With r2SCAN+SOC, we obtain for Hf3Mn2Zn (P4/mmm) an orbital moments (spins along c, Mn) of -0.032 μB and an orbital moments (spins along a, Mn) of -0.043 μB.